DFT results

According to revPBE, gamma-trisilicon tetranitride (space group Fd-3m, no. 227) has an energy relative to the I-43d structure of 11.35 meV/atom.